{"compound": "polar o-phase (Pca21) ZrO₂ (011) film with 8 layers of metal ions and vacuum on both sides", "system": "polar axis: c, adsorbed H₂O: 2 per face, cell area: 38 Å²", "method": "one-shot HSE06 on r2SCAN+rVV10 orbitals and geometries", "remark": "this method missed its lab check; it may have no barrier to the lower form; sensitive to the arrangement of H; only metastable; the k-mesh can miss a band edge", "ionisation energy from the bulk band edge (polarisation's positive face) [eV]": 5.61, "ionization energy (IE) from the bulk VBM at the face with negative polarization charge [eV]": 7.67}
{"compound": "a free-standing (101) film of 8 cation layers cut from polar orthorhombic (Pca21) Hf0.5Zr0.5O2", "system": "polar axis c, Hf and Zr in alternate planes, with 1 × (Cl⁻ added on the positive face and H⁺ added on the negative face) per 37 Å² cell", "method": "one-shot HSE06 on r2SCAN+rVV10 orbitals and geometries", "remark": "this method missed its lab check; sensitive to the arrangement of H; the k-mesh can miss a band edge", "ionisation energy from the bulk band edge (polarisation's positive face) [eV]": 8.19, "ionization energy (IE) from the bulk VBM at the face with negative polarization charge [eV]": 6.84}
{"compound": "polar o-phase (Pca21) HfO₂ (101) film with 8 layers of metal ions and vacuum on both sides", "system": "polar axis c, with 1 × (3 O replaced by 2 N) on each face per 36 Å² cell, faces named by its polarization as cut", "method": "one-shot HSE06 on r2SCAN+rVV10 orbitals and geometries", "remark": "not checked against measurements; the film left that phase as it relaxed, and what it became depends on the search; the k-mesh can miss a band edge", "ionisation potential at the positive polar surface [eV]": 6.07, "ionization energy of the negative polar surface [eV]": 6.06, "χ (P⁺ surface) [eV]": 1.21, "electron affinity of the negative polar surface [eV]": 1.21, "computed band-gap energy (counting any surface states) [eV]": 4.86}
{"compound": "unsupported (112̄0) nanosheet of 3 cation layers taken from the wurtzite polymorph of GaN (P6_3mc)", "system": "without adsorbed species", "method": "r2SCAN+rVV10", "remark": "the same calculation in HSE06 missed its lab check; the k-mesh can miss a band edge", "ionization energy from the bulk VBM averaged over both surfaces [eV]": 5.86}
{"compound": "a free-standing (100) film of 6 cation layers cut from α-PbO2-type (Pbcn) TiO2", "system": "indexed on a 4.5 × 5.5 × 4.9 Å cell, bare", "method": "one-shot HSE06 on r2SCAN+rVV10 orbitals and geometries", "remark": "not checked against measurements; the k-mesh can miss a band edge", "ionisation energy I (mean of top and bottom faces) [eV]": 8.83}
{"compound": "polar o-phase (Pca21) HfO₂ (001) film with 6 layers of metal ions and vacuum on both sides", "system": "polar axis c, 1×2 cell, with 2 × (OH⁻ added on the positive face and H⁺ added on the negative face), doped with 1 Ti for Hf per 52 Å² cell, dopants in the middle layers", "method": "r2SCAN+rVV10", "remark": "not checked against measurements; sensitive to the arrangement of H; the k-mesh can miss a band edge", "ionisation potential at the positive polar surface [eV]": 6.86, "ionization energy of the negative polar surface [eV]": 5.79, "χ (P⁺ surface) [eV]": 3.35, "electron affinity of the negative polar surface [eV]": 2.28, "computed band-gap energy (counting any surface states) [eV]": 3.51}
{"compound": "a free-standing (101) film of 6 cation layers cut from rutile (P42/mnm) GeO2", "system": "bare", "method": "r2SCAN+rVV10", "remark": "not checked against measurements; the k-mesh can miss a band edge", "ionisation energy I (mean of top and bottom faces) [eV]": 7.75, "electron affinity E_vac − E_C (avg. of both sides) [eV]": 5.53, "computed band-gap energy (counting any surface states) [eV]": 2.23}
{"compound": "unsupported (101̄0) nanosheet of 6 cation layers taken from the wurtzite polymorph of ZnO (P6_3mc)", "system": "2×1 cell, with 1 × (O replaced by 2 F) on each face per 34 Å² cell", "method": "one-shot HSE06 on r2SCAN+rVV10 orbitals and geometries", "remark": "not checked against measurements; the k-mesh can miss a band edge", "ionisation energy I (mean of top and bottom faces) [eV]": 8.18, "electron affinity E_vac − E_C (avg. of both sides) [eV]": 5.34, "computed band-gap energy (counting any surface states) [eV]": 2.84}
{"compound": "unsupported (112̄0) nanosheet of 10 cation layers taken from the wurtzite polymorph of AlN (P6_3mc)", "system": "each surface carrying 3 added HF per 27 Å²", "method": "one-shot HSE06 on r2SCAN+rVV10 orbitals and geometries", "remark": "not checked against measurements; sensitive to the arrangement of H; the k-mesh can miss a band edge", "ionisation energy I (mean of top and bottom faces) [eV]": 7.76, "electron affinity E_vac − E_C (avg. of both sides) [eV]": 1.92, "computed band-gap energy (counting any surface states) [eV]": 5.85}